compound	space group	functional	result
LiNb13O33	C2/m	r2SCAN with the gap of HSE06, with independent particles	Im(ñ) of the film at 532 nm 0.00; film n at 532 nm 2.24
Zn3Al	P4/mmm	DFT-r2SCAN	line resistivity at 8 nm linewidth and 300 K (square cross-section, r2SCAN) 10.0 uOhm cm
(0001)-oriented rhombohedral Pt3In2Se2 surface	R-3m	DFT-r2SCAN	surface energy 0.35 J/m2
orthorhombic oxygen difluoride	Aea2	rev-vdW-DF2	atomic volume 15.9 Å3/atom
orthorhombic BiRu2O7	I2_12_12_1	DFT-r2SCAN	formation energy per atom -0.98 eV/atom
rhombohedral Tl2TaNbO6	R3	an independent-particle absorption spectrum (r2SCAN, shifted to HSE06's gap)	theoretical absorption onset offset E_onset − Eg 0.92 eV; optical anisotropy Δn (589 nm) 0.034; refractive index at 589 nm 2.04
hexagonal LaBiBr6	P-6	Meep, on r2SCAN with the gap of HSE06	polarization extinction ratio (PER) of the wire grid at 193 nm 17.9 dB; transmission of the wire grid at 193 nm 33 %
TlSc3Te5	C2/m	DFT-HSE06	formation energy per atom -1.28 eV/atom